Bi2KO6Sc in R3
functional: hybrid DFT (HSE06)
computed band-gap energy: 1.54 eV

AuCsS2 in Cmcm
functional: DFT (PBEsol)
computed band-gap energy: 1.06 eV